Calculated properties

Q: What does DFT-PBEsol give for HfTi<sub>2</sub>O<sub>6</sub> (C2, no. 5)?
A: The lattice constant a is 10.29 Å, the lattice constant b is 5.730 Å, the lattice constant c is 6.394 Å, the density is 3.261 g/cm³, the mean distance to the nearest neighbour is 1.821 Å and the β of the conventional cell is 90.88 °.

Task: estimate the DFT-PBEsol result for Hf<sub>3</sub>Si<sub>3</sub>N<sub>8</sub> (C2, no. 5) (at 10 GPa).
Answer: calculated smallest direct gap 1.641 eV